DFT results

Within rev-vdW-DF2, the band of the Si-O stretch of O bonded to Hf and Si (mixed with the Hf-O stretch of O bonded to Hf and Si; one mode per cell) at the reacting site after the step Hf-O-H* + TiCl4 → Hf-O-TiCl3* + HCl (earlier: HfCl4 binds at O-H and loses Cl as HCl, then H2O replaces the grafted group's Cl with OH, releasing HCl (three times)) on α-cristobalite SiO2(101) with 4.9 single silanols per nm² (1.6 nm² cell) (remark: the product may have lower forms) is found to have a mean length of the stretching bonds of 1.633 Å.
Within r2SCAN+rVV10, the band of the antisymmetric Si-N stretch of N bonded to Hf and two Si (one mode per cell) at the reacting site after the step N-H* + HfBr4 → N-HfBr3* + HBr on (0001) surface of β-Si₃N₄ bearing 6.0 NH₂ and 6.0 NH per square nanometer (slab model with a cell area of 1.5 nm²) (remark: the product may have lower forms) is found to have a mean length of the stretching bonds of 1.704 Å, a Cartesian force constant between the bond's two atoms (along the bond) of 19.1 eV/Å² and a share of the named motion in the band of 59 %.
The band of the As-H stretch of AsH2 bonded to Si (the lower in wavenumber of 2 such; one mode per cell) at the reacting site after the step AsH3(g) → AsH2* + H* (at the two atoms of one dimer (bare Si and bare C)) on clean Si(001)-(2×1) surface (slab model with a cell area of 2.4 nm²) was studied in r2SCAN+rVV10 (remark: the product may have lower forms), where its mean length of the stretching bonds equals 1.526 Å and its Cartesian force constant between the bond's two atoms (along the bond) equals 16.2 eV/Å².
The band of the symmetric Si-H stretch of SiH2 bonded to two O (one mode per cell) at the reacting site after the step O-SiH3* + H2O → O-SiH2(OH)* + H2 (earlier: SiH3(NiPr2) binds at O-H and loses NiPr2 as HNiPr2) on amorphous InGaZnO₄ surface with 6.9 OH groups per nm² (slab model with a cell area of 1.2 nm²) was studied in PBEsol (remark: one small patch, and a learned potential made the glass; the product may have lower forms), where its mean length of the stretching bonds equals 1.510 Å.
Within r2SCAN+rVV10, the band of the C-O stretch of O bonded to C and Ru (the higher in wavenumber of 2 such; one mode per cell) at the reacting site before the step W(CO)5* → W(CO)4* + CO* (earlier: W(CO)6 dissociates at its bond to CO) on bare Ru(0001) surface (slab model with a cell area of 1.0 nm²) is found to have a mean length of the stretching bonds of 1.220 Å and a Cartesian force constant between the bond's two atoms (along the bond) of 57.1 eV/Å².
The band of the Mo-O stretch of O bonded to three Mg and Mo (mixed with the symmetric Mg-O stretch of O bonded to three Mg and Mo; skeletal bend at Mg bonded to six O; one mode per cell) at the reacting site after the step O-H* + MoO2Cl2 → O-MoO2Cl* + HCl on MgO(111) bearing 13.1 bridging OH per nm² (slab model with a cell area of 0.9 nm²) was studied in rev-vdW-DF2 (remark: the product may have lower forms), where its mean length of the stretching bonds equals 1.859 Å.
Within PBEsol, the band of the C-H stretch of CH3 bonded to Si (one mode per cell) at the reacting site after the step SiMe2(NMe2)2 → SiMe2(NMe2)* + NMe2* on bare monoclinic HfO2(-111) (1.3 nm² cell) (remark: the product may have lower forms) is found to have a mean length of the stretching bonds of 1.105 Å.
Within r2SCAN+rVV10, the band of the Ge-N stretch of N bonded to two C and Ge (mixed with the symmetric N-C stretch of CH3 bonded to N; one mode per cell) at the reacting site after the step Ge-H* + SiMe3(NMe2) → Ge-NMe2* + SiHMe3 on H–Ge(100)(2×1) with one Ge–H bond per dimer atom (slab model with a cell area of 1.3 nm²) (remark: the product may have lower forms) is found to have a mean length of the stretching bonds of 1.862 Å, a Cartesian force constant between the bond's two atoms (along the bond) of 14.6 eV/Å² and a share of the named motion in the band of 61 %.